Computed values

## wurtzite GaN in P63mc, Li on Ga's site next to Sc on Ga's site, charge -1, spin 1/2, about C1 symmetry, nucleus: Sc with 4 N at 1.99 to 2.11 Å, part of the defect, 4.65 Å from the atom with the most spin
DD-PBE0 on HSE06 geometries results
remark: transition-metal guests' couplings missed their lab check
isotropic ⁴⁵Sc hyperfine coupling a: 0.92 MHz
axial ⁴⁵Sc hyperfine coupling b (A∥ = a + 2b): 0.83 MHz